DFT results

With r2SCAN meta-GGA, we obtain for tetragonal GaCu2LaSi (P4/nmm) a phonon energy ħω below which 50% of the resistivity ρ(77 K) arises of 12 meV.
Calculations on hexagonal niobium monophosphide (P-6m2) with r2SCAN meta-GGA yield a phonon energy ħω below which 50% of the resistivity ρ(77 K) arises of 22 meV.
With r2SCAN meta-GGA, we obtain for monoclinic RuNdSi2 (P21/m) a phonon energy ħω below which 50% of the resistivity ρ(77 K) arises of 13 meV.
With PBEsol+SOC, we obtain for orthorhombic ZnPdIrCa2 (Imm2) a phonon energy ħω below which 50% of the resistivity ρ(77 K) arises of 11 meV.
With r2SCAN meta-GGA, we obtain for orthorhombic Cu4Er3Si4 (Immm) a phonon energy ħω below which 50% of the resistivity ρ(77 K) arises of 13 meV.
With r2SCAN meta-GGA, we obtain for L10 AuAg (P4/mmm) a phonon energy ħω below which 50% of the resistivity ρ(77 K) arises of 9.5 meV.
Calculations on β-molybdenum diboride with r2SCAN meta-GGA yield a phonon energy ħω below which 50% of the resistivity ρ(77 K) arises of 26 meV.
With r2SCAN meta-GGA, we obtain for TmPtIn (P-62m) a phonon energy ħω below which 50% of the resistivity ρ(77 K) arises of 10 meV.
With PBEsol+SOC, we obtain for tetragonal W7Ti (P4/mmm) a phonon energy ħω below which 50% of the resistivity ρ(77 K) arises of 20 meV.
With r2SCAN meta-GGA, we obtain for orthorhombic Au3Rb2 (Immm) a phonon energy ħω below which 50% of the resistivity ρ(77 K) arises of 6.5 meV.
Calculations on V3S (I-42m) with r2SCAN meta-GGA yield a phonon energy ħω below which 50% of the resistivity ρ(77 K) arises of 20 meV.
Calculations on half-Heusler BiAuCa with r2SCAN meta-GGA yield a phonon energy ħω below which 50% of the resistivity ρ(77 K) arises of 11 meV.